Calculated properties

We ran HSE06 on Ba2Bi2O7 (Imma, no. 74) and found that its calculated bandgap is 1.4 eV.
When ordered In0.6Al0.4P0.6As0.4 (R3m, no. 160) (under 2 GPa pressure) is calculated with HSE06, the calculated bandgap is 1.6 eV.
We ran HSE06 on ordered Hf0.8Zr0.2Ag (P4/mmm, no. 123) and found that its calculated bandgap is 0.0 eV.
We ran vdW-DF-C09 on Sc4CSeS2 (Fmmm, no. 69) and found that its DOS within ~0.4 eV of E_F is 0.369 states/eV per atom.
We ran HSE06+D3 on C4H5N3O2 (P1) (-1% uniaxial strain along [010]) (remark: doubtful) and found that its electron effective mass is 2.56 m_e.
When Ga5N2P2As (C222_1, no. 20) is calculated with GLLB-SC, the hole effective mass (harmonic mean over directions) is 0.223 m_e.
When delta-Sb2Te is calculated with LDA, the DOS within ~0.2 eV of E_F is 0.065 states/eV per atom.
When TaNb6 (I4/mmm, no. 139) (under biaxial strain of +2.4% in the (001) plane) is calculated with r2SCAN (remark: doubtful), the E(ε) − E(0) is 13.22 meV/atom.
We ran HSE06 on TaPd (P4/nmm, no. 129) and found that its elastic tensor component C13 is 174.4 GPa, its elastic tensor component C33 is 292.8 GPa, its elastic tensor component C44 is 127.6 GPa and its polycrystalline Poisson's ratio ν (Hill average) is 0.322.
When Pb2Cd2SnS5 (I4mm, no. 107) (under biaxial strain of +1% in the (110) plane) is calculated with HSE06, the ε_zz (z normal to the (110) plane) is -0.231 %.
When Mn3Fe2Co2 (Fmmm) (+0.8% uniaxial strain along [001]) is calculated with PBEsol+DMFT, the highest long-lived on-site d-electron moment in the paramagnetic (PM) phase is 3.363 Bohr magnetons and the maximum instantaneous local moment of a d shell is 3.570 Bohr magnetons.
We ran r2SCAN on NbCo2B4 (Immm, no. 71) (keeping the CrCo2B4 lattice) and found that its calculated bandgap is 0.0 eV.
When ScCoAlGa (Cmc2_1, no. 36) is calculated with HSE06, the E_f is -0.4 eV atom⁻¹.
When MgCoIr2B (P4/mmm) is calculated with PBEsol (remark: without LO-TO splitting), the ω_max(Γ) is 691 cm-1.
We ran HSE06 on Mn5CoPd3Pt (P4mm) and found that its magnetization M is 2.4 μB/atom.
We ran PBEsol on TiV2C2 (Immm) and found that its V/N is 11 Å3/atom.